DFT results

TaPbSe2 (space group P-6m2), (11-20) surface, 5.1 Å film by PW91 (remark: doubtful: it includes the strain energy of another functional's geometry) => surface energy per unit area 0.78 J m-2
(10-10)-oriented intermetallic PdAu surface (space group R-3m), d_slab = 4.1 Å by EAM (force field) => surface energy per unit area 1.38 J m-2
Fe2GeSi (space group P21), (100) surface, 9.1 Å film by PET-OMat-S (machine-learned potential) => surface energy per unit area 1.52 J m-2
CuGaSSe (space group Cc), (010) surface, 15.4 Å film by SevenNet-0 (machine-learned potential) => surface energy per unit area 0.36 J m-2
(110)-oriented 3C-GaP surface, d_slab = 9.6 Å by PBE+D3 (remark: doubtful: it includes the strain energy of another functional's geometry) => surface energy per unit area 0.97 J m-2 [expt.: surface energy 1.9 J/m² (zinc-blende, (110) face)]
(11-20)-oriented InGaPAs surface (space group R3m), d_slab = 8.3 Å by SCAN (remark: doubtful: it includes the strain energy of another functional's geometry) => surface energy per unit area 0.62 J m-2
hafnium zirconium oxide (HfZrO4) (space group I41/a), (110) facet, d_slab = 5.4 Å by RPBE (remark: doubtful: it includes the strain energy of another functional's geometry) => surface energy per unit area 1.37 J m-2
strontium silicide (SrSi2) (space group I41/amd), (110) facet, d_slab = 6.1 Å by SevenNet-l3i5 (machine-learned potential) => surface energy per unit area 0.49 J m-2
indium gallium aluminum antimonide (InGaAlSb3) (space group Imm2), (100) facet, d_slab = 4.4 Å by PBEsol+D3 (remark: doubtful: it includes the strain energy of another functional's geometry) => surface energy per unit area 0.60 J m-2
WNi (space group P4/mmm), (110) surface, 7.5 Å film by GGA-PBEsol => surface energy per unit area 3.04 J m-2
arsenopyrite (FeAsS), (010) facet, d_slab = 8.4 Å by r²SCAN (remark: doubtful: it includes the strain energy of another functional's geometry) => surface energy per unit area 1.30 J m-2
manganese nickel telluride (MnNiTe2) (space group P-3m1), (10-10) facet, d_slab = 13.9 Å by GGA-PBE (remark: doubtful: it includes the strain energy of another functional's geometry) => surface energy per unit area 0.30 J m-2
(110)-oriented intermetallic RuIr surface (space group P4/mmm), d_slab = 9.5 Å by GGA-PBE => surface energy per unit area 3.35 J m-2
TiSiO4 (space group I41md), (110) surface, 6.6 Å film by GGA-PBE => surface energy per unit area 0.59 J m-2
lutetium sulfide (LuS) (space group P63/mmc), (10-10) facet, d_slab = 12.5 Å by vdW-DF2 (remark: doubtful: it includes the strain energy of another functional's geometry) => surface energy per unit area 0.84 J m-2
(001)-oriented marcasite FeTe2 surface (space group Pnnm), d_slab = 5.8 Å by SevenNet-0 (machine-learned potential) => surface energy per unit area 0.79 J m-2
TaWN2 (space group P3m1), (11-20) surface, 7.6 Å film by GGA-PBE (remark: doubtful: it includes the strain energy of another functional's geometry) => surface energy per unit area 1.30 J m-2
manganese cobalt oxide (Mn2CoO3) (space group Immm), (001) facet, d_slab = 8.9 Å by rigid-ion Morse (force field) => surface energy per unit area 1.71 J m-2
tantalum niobium nitride (TaNb2N3) (space group R32), (10-10) facet, d_slab = 8.8 Å by GGA-PBEsol => surface energy per unit area 3.31 J m-2
(010)-oriented intermetallic WMo4 surface (space group Fmmm), d_slab = 8.9 Å by GGA-PBEsol => surface energy per unit area 3.21 J m-2
(001)-oriented scheelite-type BaWO4 surface (space group I41/a), d_slab = 6.5 Å by GGA-PBE => surface energy per unit area 0.32 J m-2
scandium indium nitride (ScInN2) (space group R-3m), (11-20) facet, d_slab = 4.9 Å by GGA-PBE => surface energy per unit area 2.10 J m-2
(001)-oriented Al surface (space group Fm-3m), d_slab = 6.0 Å by DFT-LDA => surface energy per unit area 1.08 J m-2 [expt.: Al (Fm-3m): mean surface energy 1.14 J/m² (at 23-32% of melting temperature, possibly oxidized surface, void annealing)]
hafnium titanium nitride (HfTi4N5) (space group Immm), (001) facet, d_slab = 7.6 Å by PET-MAD-S 1.6 (machine-learned potential) => surface energy per unit area 3.06 J m-2
(010)-oriented Pb3Sn2Se2Te3 surface (space group Imm2), d_slab = 9.4 Å by PET-OMat-S (machine-learned potential) => surface energy per unit area 0.16 J m-2
(110)-oriented intermetallic MgAg2Al surface (space group Fm-3m), d_slab = 9.2 Å by GGA-PBEsol (remark: doubtful: it includes the strain energy of another functional's geometry) => surface energy per unit area 1.01 J m-2
(100)-oriented Nb2AsP surface (space group Imm2), d_slab = 8.4 Å by PW91 (remark: doubtful: it includes the strain energy of another functional's geometry) => surface energy per unit area 2.40 J m-2
(001)-oriented CrB-type NbB surface, d_slab = 9.5 Å by GGA-PBE (remark: doubtful: it includes the strain energy of another functional's geometry) => surface energy per unit area 3.18 J m-2
(111)-oriented L12 Ag3Mg surface, d_slab = 4.8 Å by CHGNet 0.3.0 (machine-learned potential) => surface energy per unit area 0.37 J m-2
magnesium tantalum oxide (MgTa2O6) (space group P42/mnm), (001) facet, d_slab = 13.8 Å by PET-OMat-S+D3(BJ) (machine-learned potential) => surface energy per unit area 2.34 J m-2
(0001)-oriented 2H-Ag surface, d_slab = 7.2 Å by WC (remark: doubtful: it includes the strain energy of another functional's geometry) => surface energy per unit area 1.00 J m-2 [expt.: Ag (Fm-3m): mean surface energy 1.14 J/m² (crystal-vapor)]
palladium silicide (Pd2Si) (space group P-62m), (10-10) facet, d_slab = 11.1 Å by PET-OMAD-S (machine-learned potential) => surface energy per unit area 1.69 J m-2